Simulation summary

formula, symmetry, theory, result
hexagonal dipotassium sulfide, P63/mmc, r²SCAN+rVV10, K 3p electron count per atom (filled states) 6.0; centroid of the occupied K 3p PDOS (E_VBM = 0) -13.83 eV; S 3p electron count per atom (filled states) 5.4; centroid of the occupied S 3p PDOS (E_VBM = 0) -0.81 eV
tetragonal SmCuSb2, P4/nmm, DFT (r2SCAN), Sm 5d electron count per atom (filled states) 2.3; band center ε_5d − E_F of occupied Sm states -2.72 eV; Cu 3d electron count per atom (filled states) 9.8; band center ε_3d − E_F of occupied Cu states -3.17 eV; Sb 5s electron count per atom (filled states) 1.6; band center ε_5s − E_F of occupied Sb states -9.62 eV
monoclinic C4H8N10O6, P21/c, r²SCAN+rVV10, mean atoms-in-molecules (AIM) basin volume for C 5.6 Å³; mean atoms-in-molecules (AIM) basin volume for H 2.1 Å³; mean atoms-in-molecules (AIM) basin volume for O 15.8 Å³; mean atoms-in-molecules (AIM) basin volume for N 12.0 Å³
AgZnAl, Imm2, DFT (r2SCAN), formation energy 0.01 eV per atom
monoclinic Cs3RbK2Cl6, C2/m, r²SCAN+rVV10, energy above the ground-state hull 30 meV atom⁻¹; cohesive energy per atom 3.36 eV per atom; mass per unit volume 2.95 g/cm³
orthorhombic TlCu2O2, Imma, r²SCAN+U, formation energy -0.72 eV per atom
tetragonal Mg2RhAl4Ge2, I4/mmm, DFT (r2SCAN), "resistivity × MFP, worst axis 99.9 ×10⁻¹⁶ Ω m²"
tetragonal Sr3Ag2Fe2O5S2, I4/mmm, DFT (r2SCAN), Neel temperature 613 K; mean-field transition temperature T_MF 1370 K; T_CW -1560 K; magnon bandwidth W 146 meV; spin-wave velocity along the fastest direction 51 km/s
Hf2ZrO, Pnna, DFT (r2SCAN), N(E_F) 0.41 per eV per atom
monoclinic Ti3NbGa, P21/m, DFT (r2SCAN), magnetization 0.23 T; spin polarisation P(E_F) 10 %
Co2PuCl8, P-1, r²SCAN+U+rVV10, volume 22.5 Å3/atom
TiNb15, Pm-3m, DFT (r2SCAN), elastic stiffness constant C11 241 GPa; elastic stiffness constant C12 132 GPa; elastic stiffness constant C44 12.9 GPa